DFT results

DFT-PBEsol predicts that Ag1 Cd2 Se4 Tl1 in I-42m, No. 121 has a volume of 28.3 Å³/atom.
DFT (r2SCAN) predicts that Mo1 Ru1 Zr1 in I4mm, No. 107 has a volume of 16.9 Å³/atom.
MACE-MPA-0+D3(BJ) (machine-learned potential) predicts that Ga2 S3 Te1 Tl2 in P3m1, No. 156 has a volume of 27.2 Å³/atom.
r2SCAN+rVV10 gives NbMoRuNi in P-1 a volume of 14.1 Å³/atom.
DFT-PBEsol gives Al6 As1 Ga1 P6 in R3m, No. 160 a volume of 20.7 Å³/atom.
PET-MAD-S 1.6 (machine-learned potential) predicts that NaCl-type barium polonide has a volume of 45.7 Å³/atom.
WC predicts that O10 Pb4 Zr3 in I4/mmm, No. 139 has a volume of 14.8 Å³/atom.
r2SCAN-L predicts that Hg1 Sn1 Yb1 in P63mc, No. 186 ((0001) plane strained biaxially by +2%) has a volume of 26.5 Å³/atom.